DFT results

compound & space group & system & functional & calculated largest gap near E$_{F}$ [eV] & calculated HOMO-LUMO gap [eV] & measured \\
\hline
silicon(IV) oxide & P6$_{3}$22 & neutral interstitial Li atom ($\mathrm{Li_{i}}$), 36-atom simulation cell & PBEsol+D3(BJ) & 5.352 & 0.000 & undoped SiO2 (quartz, P3121): band gap = 9.0 eV (approximate) \\